Calculated properties

Formula & Theory & Reactant Pb-C distance to the leaving group [angstrom] & Total bond order to the leaving ligand (Wiberg-Mayer analysis) & Relaxed force constant of the breaking bond [N/m] & Bader charge of the leaving ligand in the reactant [e] & non-ZPE-corrected dissociation energy to fragments in their unrelaxed geometries [kJ mol⁻¹] \\
\hline
gas-phase reaction PbMe4 → PbMe3 + Me & PBE0-D3(BJ) & 2.225 & 0.87 & 183 & -0.30 & 280 \\